DFT results

| compound | space group | case | theory | surface energy [J/m²] |
|---|---|---|---|---|
| (112)-oriented tetragonal scheelite BiVO₄ surface | I4₁/a | - | r²SCAN+rVV10 | 0.71 |
| W3Cr5 | Amm2 | (013) surface, no spin | DFT (PBEsol) | 3.67 |